Calculated properties

Formula, Symmetry, Theory, Electron band mass [m_e]
ZnIn2Te4, "I-4, no. 82", r2SCAN+rVV10, 0.16
Y2O2S, "P63/mmc, no. 194", r²SCAN, 0.68
KUI6, "C2/m, no. 12", r2SCAN+rVV10, 9.20
Cu6Hg3As4S12, "R3, no. 146", r²SCAN, 0.17